Computed values

formula; symmetry; system; theory; remark; result
Au₈Al₃; R3̄c, no. 167; substitutional Pb impurity at the Al site (site 3 of 3), substitution level 1/12; vdW-DF-cx; doubtful: it includes the strain energy of another functional's geometry; substitution energy 2.23 eV
Pb₆SSe₂Te₃; P1, no. 1; substitutional Bi impurity at the Te site (site 2 of 3), substitution level 1/6; SevenNet-0 (machine-learned potential); -; substitution energy 1.11 eV
CaIrO3; R-3; (0001) surface, 14.5 Å film; MACE-MPA-0 (machine-learned potential); -; surface energy σ 0.65 J/m2
Mn₂Co₃Si; Cmmm, no. 65; -; r²SCAN; -; total magnetic moment per atom 1.52 Bohr magnetons per atom
Au₂Zn₃ (112̄0) surface; P3̄m1, no. 164; 8.6 Å slab; HSE06; doubtful: it includes the strain energy of another functional's geometry; surface energy σ 0.85 J/m2
YAgSSe; R-3m; -; MS1; doubtful: it includes the strain energy of another functional's geometry; E_form -1.33 eV/atom
Fe₃B₄; Immm, no. 71; substitutional Ga impurity at the B site (9-fold site), substitution level 1/20; PET-OMat-S (machine-learned potential); -; substitution energy 2.50 eV
YSnSe2O; P4/nmm; neutral Se-on-Sn antisite, 30-atom cell; r2SCAN+D3(BJ); doubtful; density of states within about 0.4 eV of the Fermi energy 0.175 states/eV per atom
GaAlBAs3; Imm2; -; vdW-DF3-opt2; doubtful: it includes the strain energy of another functional's geometry; E_form -0.13 eV/atom
La₃Pd; Cmcm, no. 63; neutral La self-interstitial, 24-atom supercell; LDA; -; density of states within about 0.4 eV of the Fermi energy 1.274 states/eV per atom
La₁₃Zn₂; P1̄, no. 2; neutral Zn vacancy defect, 30-atom supercell; r²SCAN; -; density of states within about 0.4 eV of the Fermi energy 1.373 states/eV per atom
YMnAu₄; -; (110) film, ≈8 Å thick, Au → Ag substitution at the outermost Au sites; r²SCAN; doubtful; spin polarization near the Fermi level -19.07 %
Zr3Re8Al; P3m1; -; LDA; doubtful: it includes the strain energy of another functional's geometry; E_form -0.25 eV/atom
LaSc₃N₂O₃; Cm, no. 8; -; HSE06; -; computed energy gap 2.76 eV
TiNiPt₂Al₂; Pm, no. 6; -; r²SCAN; -; "unit-cell parameter a 3.864 Å; b 3.918 Å; c-axis lattice parameter 5.922 Å; ρ_calc 10.79 g cm⁻³; mean nearest-neighbor separation 2.567 Å; average bond length from Ni to its 12 closest atoms 2.698 Å"
weissbergite (TlSbS2); P-1; (001) surface, 11.2 Å film; LDA; -; CBM depth below vacuum 3.82 eV